Crystal	Symmetry	Theory	Result
cubic La<sub>2</sub>AgSn	Fm-3m, cubic	DFT-r2SCAN	5s orbital population per Sn atom (occupied states) 1.4; occupied Sn 5s band center relative to the Fermi level -7.36 eV; 5p orbital population per Sn atom (occupied states) 2.9; occupied Sn 5p band center relative to the Fermi level -1.88 eV
monoclinic Cs<sub>2</sub>Ga<sub>2</sub>As<sub>2</sub>O	C2/m, monoclinic	r2SCAN+rVV10	enthalpy of formation -1.02 eV per atom
orthorhombic PdAgAu<sub>14</sub>	Amm2, orthorhombic	DFT-r2SCAN	enthalpy of formation -0.03 eV per atom
orthorhombic Ca<sub>2</sub>Sn<sub>2</sub>S<sub>5</sub>	Cmc2<sub>1</sub>, orthorhombic	r2SCAN+rVV10	elastic stiffness C44 3.8 GPa; elastic stiffness C55 31.8 GPa; elastic stiffness C66 10.8 GPa
KBaPaO4	I4mm	DFT-r2SCAN	E_above_hull 0.0 meV/atom; cohesive energy 6.19 eV per atom; density ρ 5.97 g cm⁻³; SOC-corrected formation energy -3.255 eV per atom
Cs2CaCu3F12	R-3m	DFT-HSE06	computed E<sub>g</sub> 0.00 eV
tetragonal Y<sub>5</sub>RuAu<sub>4</sub>	P4/mmm, tetragonal	DFT-r2SCAN	imaginary part of the dielectric constant due to interband transitions at 3 eV 6.6; imaginary part of the dielectric constant due to interband transitions at 5 eV 8.3
rhombohedral SrPdCuAl	R3m, rhombohedral	DFT-r2SCAN	atomic volume 21.9 Å³/atom
monoclinic CsRbMn<sub>2</sub>Br<sub>6</sub>	C2/c, monoclinic	r2SCAN+U+rVV10	E_above_hull 101 meV/atom; density ρ 3.52 g cm⁻³
CoRuZnGa	I-4m2	DFT-r2SCAN	mean Bader atomic volume of cobalt 11.8 Å³; mean Bader atomic volume of ruthenium 17.0 Å³; mean Bader atomic volume of zinc 11.1 Å³; mean Bader atomic volume of gallium 12.1 Å³
rhombohedral Hf<sub>2</sub>VMn<sub>3</sub>	R-3m, rhombohedral	DFT-r2SCAN	net spin moment 0.63 μB per atom
monoclinic Rb<sub>2</sub>PbMgBr<sub>6</sub>	P2<sub>1</sub>/c, monoclinic	r2SCAN+rVV10	d<sub>NN</sub>(Mg–Br) 2.67 Å; d<sub>NN</sub>(Pb–Br) 2.99 Å; d<sub>NN</sub>(Rb–Br) 3.39 Å
orthorhombic Na<sub>2</sub>CuAlP<sub>2</sub>	Ibam, orthorhombic	r2SCAN shifted to the HSE06 gap	refractive index at 589 nm for light polarized along a 3.15; refractive index n<sub>b</sub> at 589 nm 3.00; index of refraction for c-polarized light (589 nm) 3.34
orthorhombic RhIn<sub>3</sub>	Cmcm, orthorhombic	DFT-r2SCAN	bare plasma frequency ω<sub>pl</sub> 4.50 eV; √⟨v_F²⟩ 7.08 ×10⁵ m/s; ρλ 18.1 ×10⁻¹⁶ Ω m²; lowest free-carrier plasma energy 3.92 eV; largest principal value of ω<sub>p</sub> 5.00 eV; ρλ product along the best axis 15.0 ×10⁻¹⁶ Ω m²
tetragonal LaRhGa<sub>5</sub>	P4/mmm, tetragonal	DFT-r2SCAN	ratio of absorption cross-section to particle volume for a small sphere suspended in water at wavelengths of 400 to 700 nm 15 μm²/μm³; ratio of absorption cross-section to particle volume for a small sphere suspended in water at wavelengths of 700 to 1350 nm 4.7 μm²/μm³
monoclinic Th<sub>2</sub>TaNbN<sub>6</sub>	P2<sub>1</sub>/c, monoclinic	r2SCAN with spin–orbit coupling	valence-band spin splitting 0.00 meV; valence-band spin-splitting coefficient α 0.00 eV Å; spin-orbit-induced spin splitting in the conduction band 0.00 meV; spin-splitting strength α in the conduction band 0.00 eV Å
orthorhombic ScMn<sub>6</sub>Al<sub>6</sub>	Imm2, orthorhombic	DFT-r2SCAN	density of electronic states at ε<sub>F</sub> 0.46 per eV per atom
Ba2YCr3O7	Pmmm	r2SCAN+U	mean net atomic charge of Ba from Bader analysis 1.52 e; mean net atomic charge of Y from Bader analysis 2.20 e; mean net atomic charge of Cr from Bader analysis 1.49 e; mean net atomic charge of O from Bader analysis -1.39 e
Zn2Si2AsP3	C2	DFT-HSE06	computed E<sub>g</sub> 1.90 eV
orthorhombic CoIrGe	Pnma, orthorhombic	DFT-r2SCAN	Co 3d partial density of states at the Fermi level per eV per Co atom 0.77; Ir 5d partial density of states at the Fermi level per eV per Ir atom 0.38; Ge 4s partial density of states at the Fermi level per eV per Ge atom 0.027; Ge 4p partial density of states at the Fermi level per eV per Ge atom 0.17
Sc3Ni2Zn9	Immm	DFT-r2SCAN	reflectance (λ = 450 nm) 52 %; reflectance (λ = 550 nm) 54 %; reflectance (λ = 633 nm) 61 %; reflectance (λ = 650 nm) 63 %
WMo2Te2S4	P3m1	r2SCAN+rVV10	reflectance dip wavelength 400 nm; R at the reflectance dip 40 %
orthorhombic CeCr<sub>2</sub>B<sub>6</sub>	Immm, orthorhombic	DFT-r2SCAN	elastic stiffness C44 241 GPa; elastic stiffness C55 242 GPa; elastic stiffness C66 242 GPa
V2RuN	P63/mmc	DFT-r2SCAN	vanadium electric field gradient (V<sub>zz</sub>) -1.68 ×10²¹ V/m²; η<sub>Q</sub>(V) 0.00; V quadrupolar coupling constant C<sub>Q</sub> (absolute value) 2.11 MHz; highest-frequency V NQR line 0.452 MHz; ruthenium electric field gradient (V<sub>zz</sub>) -4.99 ×10²¹ V/m²; η<sub>Q</sub>(Ru) 0.00